First-principles data

compound & space group & system & method & remark & me* [m0] & experiment \\
\hline
Be3HgS4 & #215 & - & LDA & - & 0.21 & - \\
ScGaF6 & #148 & - & r²SCAN & doubtful: two programs disagree under PBEsol & 1.93 & - \\
LiZrIrSi & #216 & - & HSEsol & - & 0.43 & - \\
BeHg3Te3S & R3m & - & PBEsol & - & 0.05 & - \\
C18H12N4 & #2 & at 0.5 GPa & HSE06+D3(BJ) & - & 1.19 & - \\
WMoO6 & R3m & -1.5% biaxial strain in the (0001) plane, other dimensions held & vdW-DF-C09 & - & 0.74 & - \\
periclase (MgO) & - & - & rev-vdW-DF2 & - & 0.35 & - \\
CaIn2CdCl6 & #146 & - & r²SCAN & doubtful & 0.95 & - \\
Hf2CN4 & #164 & (0001) biaxial strain, ε = +3% & HSE06 & - & 0.90 & - \\
ordered Mg0.25Cd0.25Hg0.5Se & #2 & (010) biaxial strain, ε = +2.4% & PBEsol & - & 0.37 & - \\
Rb2LiAsF6 & #225 & under uniaxial strain of -2.4% in the [001] direction & r²SCAN & doubtful & 1.44 & - \\
HfSn2SSe5 & P3m1 & -0.75% uniaxial strain along [1-100] & HSE06+D3 & doubtful & 0.40 & - \\
Mg2Be3Se4Te & #44 & - & r²SCAN & - & 0.42 & - \\
thiourea (CH4N2S) & #62 & +2.4% strain along [001], no Poisson relaxation & r²SCAN & - & 1.39 & - \\
CF3I & #64 & at 1 GPa & HSE06+D3(BJ) & - & 6.16 & - \\
Cs2Rb2HgSb2 & #166 & - & r²SCAN & - & 0.29 & - \\
RbBrI6 & R-3m & on the lattice of KBrI6 & HSE06 & - & 0.24 & - \\
CBrN & #107 & - & optB88-vdW & - & 0.73 & - \\
LaTaN2O & #69 & - & vdW-DF-cx & - & 0.35 & - \\
ordered Sn0.5Ge0.5Si2N4 & #6 & under uniaxial strain of +1% in the [100] direction & r²SCAN & - & 0.44 & - \\
MoSe2 & #187 & at 4 GPa & PBEsol & - & 0.50 & MoSe2 (P63/mmc): electron mass = 0.8 m_e (monolayer) \\
CsCa2BiO5 & #71 & - & TASK & - & 0.74 & - \\
InScZnO4 & #160 & (0001) biaxial strain, ε = -2% & WC & - & 0.26 & - \\
SnCl3Br & #31 & at 2 GPa & HSE06+D3 & - & 0.65 & - \\
SbAlI6 & #12 & - & HSE06+D3 & - & 1.22 & - \\
Na2ThSb2 & P-3m1 & +1.5% shear strain between [1-100] and [11-20] & PBEsol & doubtful & 0.50 & - \\
RbTe & Pbam & +2.4% uniaxial strain along [100] & r²SCAN & - & 0.95 & - \\
In3GaP4 & Amm2 & +1.5% biaxial strain in the (001) plane & GLLB-SC & - & 0.09 & - \\
Ta2SnO6 & #15 & (010) biaxial strain, ε = -1.5% & GLLB-SC & doubtful & 1.87 & - \\
Mg3Cd3SSe5 & #156 & - & r²SCAN & - & 0.18 & - \\
CO2 & #60 & at 1.5 GPa & r2SCAN-L & - & 0.75 & - \\
K2NaGeOF5 & #107 & (110) biaxial strain, ε = +0.75% & HSE06 & - & 0.54 & - \\